Computed values

* Cu5O2(AsO4)2 in P-1, transition: Néel: r2SCAN+U fit to orders T_N^MF (total-energy mapping) 102 K, Curie–Weiss temperature Θ_CW from exchange parameters fitted to magnetic orderings -33 K